L12 ScAl₃ (space group #221); PBEsol; density of states within about 0.2 eV of the Fermi energy 0.329 states/eV per atom; average electron speed at the Fermi level 7.163 10⁵ m/s; modulus of rigidity (Hill average) 73.28 GPa; Young's modulus (Voigt–Reuss–Hill average) 173.6 GPa; C11 184.9 GPa; C12 44.99 GPa; vs expt.: shear modulus 68 GPa (L1_2, 298 K), Young's modulus 166 GPa (L1_2, 298 K)
Fe₂CoNi (space group #123), +2% equibiaxial strain in (001); PBEsol; density of states within about 0.2 eV of the Fermi energy 1.115 states/eV per atom; average electron speed at the Fermi level 2.632 10⁵ m/s; spin polarisation in the vicinity of the Fermi level -74.75 %; maximum site-projected spin moment 2.683 μB; mean in-plane stress σ_∥ (positive = tensile) 4.129 GPa
AuCuCd₂Pb₂ (space group #22); PBEsol; density of states within about 0.2 eV of the Fermi energy 0.350 states/eV per atom
BaSrTa2O6 (space group Amm2); PBEsol; density of states within about 0.2 eV of the Fermi energy 0.244 states/eV per atom
ScGe₂BiSe₅ (space group #156), -1% equibiaxial strain in (0001); rev-vdW-DF2 (remark: doubtful: the average over energy may be far from the value at the Fermi level itself, and can even change the other way); density of states within about 0.2 eV of the Fermi energy 0.240 states/eV per atom
Sn₂S₃Se (space group #156); r2SCAN; density of states within about 0.2 eV of the Fermi energy 0.305 states/eV per atom
LaBiFe2O6 (space group R3), no spin; revTPSS; density of states within about 0.2 eV of the Fermi energy 1.299 states/eV per atom
ZrSeTe (space group #187), in the MoSeTe lattice; MS2; density of states within about 0.2 eV of the Fermi energy 0.739 states/eV per atom
TiSnNbS₆ (space group #156), -2% axial strain in the [112̄0] direction; PBE+D3(BJ); density of states within about 0.2 eV of the Fermi energy 0.286 states/eV per atom; strain energy 3.716 meV atom⁻¹; axial stress under uniaxial loading (tensile positive) -2.928 GPa
AlAg (space group #12); PBE; density of states within about 0.2 eV of the Fermi energy 0.227 states/eV per atom
TaSnSe₄, nanosheet; PBE; density of states within about 0.2 eV of the Fermi energy 0.440 states/eV per atom
TaMoC₂ (space group #25), in the WMoC₂ lattice; PBE; density of states within about 0.2 eV of the Fermi energy 0.584 states/eV per atom; average electron speed at the Fermi level 3.900 10⁵ m/s